Simulation summary

According to r2SCAN meta-GGA, NdBi2O4Cl (P4/mmm) has an E(VB) − E(VB−1) of 0.34 eV.
According to r²SCAN+rVV10, MgGa2Te2Se2 (C2) has an E(VB) − E(VB−1) of 0.15 eV.
According to r²SCAN+rVV10, LiTl2AsBr6 (R-3) has an E(VB) − E(VB−1) of 0.10 eV.
According to r²SCAN+rVV10, Rb2K5O2Br3 (I4/mmm) has an E(VB) − E(VB−1) of 0.00 eV.
At the r²SCAN+rVV10 level, C10H21ClCuN3Si (P-1) shows an E(VB) − E(VB−1) of 0.01 eV.
At the r²SCAN+rVV10 level, Na2Tl3GaBr6 (C2/m) shows an E(VB) − E(VB−1) of 0.85 eV.
According to r2SCAN meta-GGA, SrCaGa4O8 (Imm2) has an E(VB) − E(VB−1) of 0.06 eV.
According to r2SCAN meta-GGA, Mo2CrSi6 (C222) has an E(VB) − E(VB−1) of 1.01 eV.